Simulation summary

- lanthanum cadmium silicide (La<sub>2</sub>CdSi) (space group Amm2), (010) slab, t<sub>film</sub> = 9.1 Å: DFT (PBE) surface energy per unit area 0.9 J/m2
- zinc tin antimonide (ZnSnSb<sub>2</sub>) (space group P-4m2): AM05 DOS near E<sub>F</sub> (about ±0.2 eV) 0.299 states/eV per atom, average Fermi velocity 6.132 10⁵ m/s
- Al5 As2 P1 Sb2 (space group Cm): DFT (PBEsol) mean interatomic distance between phosphorus and its 4 nearest neighbouring atoms 2.413 Å, mean interatomic distance between antimony and its 4 nearest neighbouring atoms 2.633 Å
- tantalum niobium oxide (TaNbO<sub>5</sub>) (space group P2<sub>1</sub>/m): r2SCAN meta-GGA volume 14 Å^3/atom
- CdBe4Se5 (space group I-4m2): HSE06 hybrid DFT theoretical direct gap E<sub>g</sub>,dir 3.274 eV
- VCoSi, (110) film, about 12 Å thick (on the ordered crystal's own axes), with Ga for the outermost Si: r2SCAN meta-GGA (remark: doubtful) work function φ 4.8 eV
- Cu<sub>3</sub>Sn intermetallic (space group Pmmn), (100) slab, t<sub>film</sub> = 8.7 Å: DFT (PBE) work function φ 4.6 eV
- yttrium scandium nitride (Y<sub>3</sub>Sc<sub>4</sub>N<sub>7</sub>) (space group C2/m): r2SCAN meta-GGA unit-cell parameter a 14.48 Å, b 3.303 Å, c-axis length 8.120 Å, β (conventional cell) 112.1 deg
- C1 Ge1 Pb2 (space group R3m), point defect N<sub>C</sub>, 14.3% N doping: DFT (PBEsol) unit-cell parameter a 4.061 Å, c-axis length 20.91 Å, doped-site bond distance d<sub>avg</sub>, averaged over the 4 nearest neighbours 2.400 Å, ΔV<sub>atom</sub>/V<sub>atom</sub> 0.459 %
- copper aluminum indium oxide (Cu<sub>3</sub>AlIn<sub>2</sub>O<sub>6</sub>) (space group C2/m): MACE-MPA-0 (machine-learned potential) Voigt–Reuss–Hill shear modulus 47.89 GPa, modulus of elasticity (Hill average) 128.1 GPa, max. Γ phonon freq. (computed cell) 634.7 1/cm, ΔH<sub>mix</sub> relative to CuInO<sub>2</sub> (R-3m) and CuAlO<sub>2</sub> (R-3m) 29.76 meV/atom
- wurtzite CdSe (11-20) surface, t<sub>film</sub> = 8.6 Å: HSE06 hybrid DFT E<sub>vac</sub> − E<sub>VBM</sub> 6.4 eV [experiment: CdSe (wurtzite, P63mc): ionisation energy 6.62 eV (photothreshold)]
- S1 Te1 Ti1 (space group P3m1), freestanding sheet, thickness of 3 layers: DFT (PBE) DOS near E<sub>F</sub> (about ±0.2 eV) 0.418 states/eV per atom
- NaSn2 (space group Fmmm), (100) surface, 4.7 Å film: DFT (PBE) (remark: doubtful: it includes the strain energy of another functional's geometry) surface energy per unit area 0.2 J/m2
- ordered Hg<sub>0.5</sub>Zn<sub>0.5</sub>O (11-20) surface (space group P3m1), t<sub>film</sub> = 6.8 Å: r²SCAN+D4 electron affinity χ 4.8 eV
- S1 Se1 Te2 Zn4 (010) surface (space group Cm), t<sub>film</sub> = 10.4 Å: SevenNet-l3i5 (machine-learned potential) surface energy per unit area 0.3 J/m2
- ZrTi2N3 (space group Immm): MACE-MPA-0 (machine-learned potential) Voigt–Reuss–Hill shear modulus 124.6 GPa, modulus of elasticity (Hill average) 320.1 GPa
- cadmium titanium tin oxide (Cd<sub>2</sub>TiSnO<sub>6</sub>) (space group R3): r2SCAN meta-GGA average electron effective mass 0.36 m₀
- ordered InP<sub>0.5</sub>As<sub>0.5</sub> (space group Cm): DFT (PBEsol) unit-cell parameter a 15.67 Å, b 4.225 Å, c-axis length 10.08 Å, ρ<sub>calc</sub> 5.204 g/cm³, ⟨d<sub>NN</sub>⟩ 2.575 Å, β (conventional cell) 105.7 deg
- Ge1 O6 Ti2 (space group C2): HSE06 hybrid DFT theoretical band gap 5.5 eV
- C1 Ge1 Sn2 (space group P-4m2), point defect Sn<sub>Ge</sub> (q = 0), 32-atom host supercell: DFT (PBEsol) DOS near E<sub>F</sub> (about ±0.4 eV) 0.231 states/eV per atom
- Fe<sub>2</sub>Ni<sub>3</sub> intermetallic, (100)-oriented film, t<sub>film</sub> ≈ 7 Å, surface ∥ parent {211}_cubic, outermost Ni → Pt: DFT (PBEsol) magnetic moment per atom 1.5 Bohr magnetons per atom
- alpha-LiAlO<sub>2</sub> (11-20) surface (space group R-3m), t<sub>film</sub> = 12.7 Å: DFT (PBE) E<sub>vac</sub> − E<sub>VBM</sub> 5.8 eV
- α-cristobalite GeO2 (space group P41212), Si substituting for Ge, 1 in 8: DFT (PBEsol) substitution energy E<sub>sub</sub> -3.5 eV
- 6H-ZnS (space group P6<sub>3</sub>mc), point defect Zn<sub>i</sub> (q = 0), 36-atom host supercell: DFT-LDA theoretical maximum bandgap in the neighbourhood of the Fermi energy 1.228 eV, theoretical energy gap between occupied and unoccupied states 0.800 eV [experiment: undoped ZnS (6H, P63mc): band gap 3.84 eV]